DFT results

The As interstitial (As$_{\mathrm{i}}$) in fluorite calcium fluoride was studied in G0W0@r²SCAN + r²SCAN relaxation energies (remark: a lower state may be missing; a charge may not be stable; the host's gap may be too narrow; not converged with the cell's size; not checked against measurements), where its (+1/0) charge transition level above the VBM equals 7.55 eV and its (0/-1) charge transition level above the VBM equals 7.60 eV. the Σ3 (22-1)/(001)[1-10] asymmetric tilt grain boundary in fcc Al was studied in GGA-PBEsol (remark: not checked against measurements), where its W$_{sep}$ (work of separation) equals 1.82 J/m^2. A C atom (in C3H7Cl2Si; bonded to 2 H and 2 C) of the adsorbed product of the step O-H* + Si(nPr)Cl3 → O-Si(nPr)Cl2* + HCl on hydroxylated α-Al$_{2}$O$_{3}$(0001) surface with 15.3 bridging OH groups per nm² (coverage 0.73 per nm²) was studied in r²SCAN on r²SCAN+rVV10 geometries (remark: the product may have lower forms), where its Bader charge on C in the ground state equals 0.03 e, its C Bader charge (core-hole state, incl. hole charge) equals -1.07 e and its Bader electrons gained by the adsorbate upon core-hole creation (overestimates the charge transfer) equals 0.09. Within a collision-limit estimate on CCSD(T)//PBE0-D3(BJ), the gas-phase reaction SeCl(OSiMe3) → SeCl + OSiMe3 (remark: not checked against measurements) is found to have a log10(k∞,max/s⁻¹) at 200 °C of -12.7, a log10(k∞,max/s⁻¹) at 300 °C of -7.3 and a log10(k∞,max/s⁻¹) at 400 °C of -3.4.